First-principles data

orthorhombic ordered Ge₀.₅Si₀.₅O₂ (space group Cmmm, orthorhombic) (biaxial ε∥ = -1%, (001) plane) was studied in PBEsol, where its static dielectric constant equals 11.7.

Within PBEsol, monoclinic diindium trisulfide (In₂S₃) (space group Cc, monoclinic) is found to have a static dielectric constant of 11.5. Experiment gives In2S3 (I41/amd) a static permittivity of 13.5.

monoclinic ordered Hf₀.₅Zr₀.₅I₄ (space group P2, monoclinic) was studied in PBE+D3(BJ), where its static dielectric constant equals 8.3.

tetragonal ordered GaP₀.₂₅As₀.₂₅Sb₀.₅ (space group I4̄, tetragonal) was studied in LDA (remark: doubtful), where its static dielectric constant equals 18.5.

tetragonal Ba₂ZrPbO₆ (barium zirconium lead oxide) (space group I4/m, tetragonal) (biaxial ε∥ = -0.8%, (001) plane) was studied in PBEsol, where its static dielectric constant equals 28.8.

rhombohedral Ga₂CS (space group R3m, rhombohedral) was studied in PBE (remark: doubtful), where its static dielectric constant equals 13.1.

Within r2SCAN, dolomite-type MgB₂SnO₆ is found to have a static dielectric constant of 8.1.

Within PBE, rhombohedral LiCuHBr (space group R3m, rhombohedral) is found to have a static dielectric constant of 9.7.

Within LDA, delafossite silver aluminium oxide (space group R3̄m, rhombohedral) is found to have a static dielectric constant of 10.5.

Within PBEsol, monoclinic ordered Sn₀.₅Ge₀.₂₅Si₀.₂₅O₂ (space group P2/m, monoclinic) is found to have a static dielectric constant of 13.6.

Within PBEsol, rhombohedral ordered InGa₀.₅Al₀.₅O₃ (space group R3, rhombohedral) is found to have a static dielectric constant of 13.2.

Within PBE, HgZn3S4 (space group P3m1) (+0.75% biaxial strain in the (0001) plane) (remark: doubtful) is found to have a static dielectric constant of 12.1.

β-magnesium dihydride (space group Pa3̄, cubic) was studied in r2SCAN, where its static dielectric constant equals 22.1.

Within PBEsol, zinc-blende ZnS (space group F-43m) is found to have a static dielectric constant of 9.0. Experimentally, ZnS (F-43m) has a static permittivity of 8.3 (β).

hieratite (KSF) (+3% [111] uniaxial strain) was studied in r2SCAN, where its static dielectric constant equals 5.2.

trigonal ordered Mg₀.₅Zn₀.₅O (space group P3m1, trigonal) was studied in PBE, where its static dielectric constant equals 7.9.